Simulation summary

Q: What does r2SCAN shifted to the HSE06 gap give for orthorhombic Lu₂GeO₅ (No. 62)?
A: The refractive index extrapolated to infinite wavelength is 1.90, the optical dielectric constant is 3.61, the RI at 589 nm is 1.92, the optical birefringence (λ → ∞) is 0.012, the birefringence (λ = 589 nm) is 0.012 and the V-number is 53.

Task: estimate the r2SCAN+U result for α-V₂Mn₂O₇.
Answer: formation energy per atom -2.3 eV atom⁻¹

Q: What does r2SCAN meta-GGA give for tetragonal Al₂PdIr (No. 123)?
A: The CIELAB lightness L* is 74, the CIELAB red-green coordinate a* is 3, the CIELAB b* (+ yellow, − blue) is 16 and the C*ab is 16.

Task: estimate the r2SCAN meta-GGA result for tetragonal Zn₂LaSr₂ (No. 127).
Answer: Vzz at the Sr nucleus -2.98 ×10²¹ V/m², ηQ(Sr) 0.56, unsigned quadrupole coupling constant (QCC) of Sr 22.0 MHz, frequency of the uppermost Sr NQR line 3.56 MHz, Vzz at the La nucleus 5.80 ×10²¹ V/m² and ηQ(La) 0.00

Q: What does r2SCAN meta-GGA give for bromargyrite (AgBr)?
A: The calculated VBM–CBM gap is 1.3 eV.
Experiment gives it a band gap of 2.6 eV (optical excitation energy).

Q: What does r2SCAN meta-GGA give for monoclinic NiCo2Se4 (C2/m)?
A: The logarithmic derivative of the magnetic moment with respect to volume is 2.95 and the bulk modulus under hydrostatic loading is 75.9 GPa.

Q: What does r2SCAN+rVV10 give for rhombohedral CaSr₈P₆ (No. 148)?
A: The volume is 30 Å3/atom.

Task: estimate the r2SCAN meta-GGA result for orthorhombic Sn₂In₂Ba₃ (No. 71).
Answer: CIELAB lightness L* 74, CIELAB red-green coordinate a* -3, CIELAB b* (+ yellow, − blue) 1 and C*ab 4